First-principles data

At the DFT (r2SCAN) level, GdNiIn in P-62m shows a magnetic moment per atom of 2.49 Bohr magnetons per atom.

At the r²SCAN+rVV10 level, C8H20AlNO in No. 2 shows an elastic constant C45 of 0.7 GPa, an elastic constant C46 of -1.6 GPa and an elastic constant C56 of 1.3 GPa.

According to r²SCAN shifted to the HSE06 gap, HfO(SO4) (hafnium oxysulfate) in No. 15 has a n (λ = 589 nm, E at 32° to a) of 1.70, an index of refraction along b at a wavelength of 589 nm of 1.76 and a refractive index at 589 nm at 30° to the c axis of 1.80.

According to DFT (r2SCAN), IrAuB in Fddd has a (ρλ)_max (worst transport axis) of 36.4 ×10⁻¹⁶ Ω m².

According to DFT (r2SCAN), Zr3InCN in No. 164 has an average interband contribution to Im(ε) in the 800–2500 nm range of 35.

According to DFT (r2SCAN), CrCoRh2 in No. 47 has an ε1 at 633 nm of -11 and an imaginary dielectric function ε2(633 nm) of 28.

According to DFT (r2SCAN), La6InSi2 in No. 71 has an elastic constant C11 of 68.2 GPa, an elastic constant C12 of 22.7 GPa, an elastic constant C13 of 32.1 GPa, an elastic constant C22 of 72.2 GPa, an elastic constant C23 of 30.0 GPa and an elastic constant C33 of 64.4 GPa.

According to r²SCAN+U, Ba2TiNbO6 in Fm-3m has a spectral position of the reflectivity minimum of 750 nm and a R_min at the reflectivity dip of 1 %.